Computed values

CNCO* fragmentation step giving CN* + CO* on an Ru(10-15) slab by rev-vdW-DF2 (remark: not checked against measurements) → reaction energy (each species adsorbed separately) -1.60 eV
H loss from cyclo[C(CH2CH3)CH2CH2CH2CHCH]* to the surface, giving cyclo[C(CH2CH3)CH2CH2CHCHCH]* + H*, on Mo(111) by RPBE//rev-vdW-DF2 (remark: not checked against measurements) → reaction energy (each species adsorbed separately) -0.38 eV